DFT results

CCHCHCHO* + O* → CCHCHCO* + OH* step on the (110) surface of W / harmonic transition-state theory on RPBE//rev-vdW-DF2 / log₁₀(k<sub>1</sub>/s⁻¹), forward step, per site with θ = 1 for each adsorbed reactant, T = 200 °C: -2.5 / log₁₀(k<sub>1</sub>/s⁻¹), forward step, per site with θ = 1 for each adsorbed reactant, T = 300 °C: 0.2 / log₁₀(k<sub>1</sub>/s⁻¹), forward step, per site with θ = 1 for each adsorbed reactant, T = 400 °C: 2.1 / log10(k<sub>rev</sub>/s⁻¹) at 300 °C, per site at unit coverages: 5.6
reaction Ta(HI)N* → TaN* + HI* on N-terminated ε-TaN(10-11) / harmonic transition-state theory on RPBE//rev-vdW-DF2 (remark: the saddle is mainly another motion than the bond's breaking; further bonds break past the saddle) / log10(k<sub>1</sub>/s⁻¹), forward step, T = 200 °C: 8.1 / log10(k<sub>1</sub>/s⁻¹), forward step, T = 300 °C: 8.9 / log10(k<sub>1</sub>/s⁻¹), forward step, T = 400 °C: 9.6 / log10(k<sub>rev</sub>/s⁻¹) at 300 °C, per site at unit coverages: 7.0
reaction Co(Cp)* → Co(cyclo[CCHCHCHCH])* + H* on Si-terminated CoSi2(111) / harmonic transition-state theory on optB88-vdW//rev-vdW-DF2 (remark: the same calculation in rev-vdW-DF2 missed its lab check on barriers) / log10(k<sub>1</sub>/s⁻¹), forward step, T = 200 °C: -7.1 / log10(k<sub>1</sub>/s⁻¹), forward step, T = 300 °C: -3.6 / log10(k<sub>1</sub>/s⁻¹), forward step, T = 400 °C: -1.2 / log10(k<sub>rev</sub>/s⁻¹) at 300 °C, per site at unit coverages: 0.9
the reaction CF2C(O)CHC(CF3)O* → CF3CCHC(CF2)O* + O* on Al-terminated θ-CuAl2(001) / harmonic transition-state theory on rev-vdW-DF2 (remark: this method missed its lab check on barriers; further bonds break past the saddle) / log10(k<sub>1</sub>/s⁻¹), forward step, T = 200 °C: 10.4 / log10(k<sub>1</sub>/s⁻¹), forward step, T = 300 °C: 10.9 / log10(k<sub>1</sub>/s⁻¹), forward step, T = 400 °C: 11.2 / log10(k<sub>rev</sub>/s⁻¹) at 300 °C, per site at unit coverages: -2.7
cyclo[C(CHCH)CCHCHCHCH]* → cyclo[C(CHCH)CCCHCHCH]* + H* on Mo(321) / harmonic transition-state theory on RPBE//rev-vdW-DF2 / log10(k<sub>1</sub>/s⁻¹), forward step, T = 200 °C: 12.4 / log10(k<sub>1</sub>/s⁻¹), forward step, T = 300 °C: 12.6 / log10(k<sub>1</sub>/s⁻¹), forward step, T = 400 °C: 12.7 / log10(k<sub>rev</sub>/s⁻¹) at 300 °C, per site at unit coverages: 2.6
splitting of chemisorbed CNH into adsorbed CN and a hydrogen adatom on Si-terminated NiSi<sub>2</sub>(111) / harmonic transition-state theory on optB88-vdW//rev-vdW-DF2 (remark: the same calculation in rev-vdW-DF2 missed its lab check on barriers) / log10(k<sub>1</sub>/s⁻¹), forward step, T = 200 °C: 8.7 / log10(k<sub>1</sub>/s⁻¹), forward step, T = 300 °C: 9.6 / log10(k<sub>1</sub>/s⁻¹), forward step, T = 400 °C: 10.3 / log10(k<sub>rev</sub>/s⁻¹) at 300 °C, per site at unit coverages: 3.5
reaction AlH(EtCp)* → Al(EtCp)* + H* on Al/Ir-terminated IrAl(110) / harmonic transition-state theory on rev-vdW-DF2 (remark: this method missed its lab check on barriers; DFT didn't follow the whole path) / log10(k<sub>1</sub>/s⁻¹), forward step, T = 200 °C: 6.2 / log10(k<sub>1</sub>/s⁻¹), forward step, T = 300 °C: 7.3 / log10(k<sub>1</sub>/s⁻¹), forward step, T = 400 °C: 8.2 / log10(k<sub>rev</sub>/s⁻¹) at 300 °C, per site at unit coverages: 1.0
dissociation of adsorbed SiBr<sub>3</sub>N(CH<sub>3</sub>)<sub>2</sub> into adsorbed N(CH<sub>3</sub>)<sub>2</sub> and SiBr<sub>3</sub> on the Si-terminated C54 TiSi<sub>2</sub>(111) surface / harmonic transition-state theory on RPBE//rev-vdW-DF2 (remark: a lower path, on which other bonds change too, may exist; only an estimate, as no saddle converged; further bonds break past the saddle; the reactant is unbound in this method, so this means little) / log10(k<sub>1</sub>/s⁻¹), forward step, T = 200 °C: -1.3 / log10(k<sub>1</sub>/s⁻¹), forward step, T = 300 °C: 1.1 / log10(k<sub>1</sub>/s⁻¹), forward step, T = 400 °C: 2.8